First-principles data

Ge3≡Ge• dangling bond near the Al$_2$O$_3$/Ge(001) interface, 0.6 Å into the Ge from interface 2, the lower (001) face of Ge against Al2O3, total charge 0, reaction: among the atoms of Ge• + HCl, a step that breaks O-Al, Al-Cl, O-H and Al-Cl and forms Ge-Cl, Ge-H and Al-O
functional: HISS
remark: one path at one site in one model; a more direct path may be much lower; not checked against measurements
E$_{TS}$ relative to neutral DB + HCl(g): 1.71 eV